r2SCAN gives the recoil ejection of Cl from the surface of bare buckled-dimer Si(100)-p(2×2) + Cl (5.1 nm⁻²) (chlorine at the very top of the slab, attached through 1 Cl–Si bond, recoiling perpendicularly outward, 0 K, 1.18 nm² cell) (remark: this method missed its lab check on differences between elements' cohesive energies) an energy cost of removing a neutral chlorine atom with all atomic positions fixed of 4.07 eV.

HSE06 on r²SCAN geometries gives the recoil ejection of SiH from the surface of (100)-oriented Si0.5Ge0.5 (2×1 surface reconstruction, termination of 1 H/dimer atom) (kick 25° from the outward normal at a random open azimuth to the group SiH as a whole, which has 3 Si-Ge bonds to the surface and whose Si lies 1.47 Å below the highest atom, 1.22 nm² cell at 0 K) (remark: not checked against measurements) a frozen-fragment dissociation energy for loss of neutral SiH of 6.60 eV.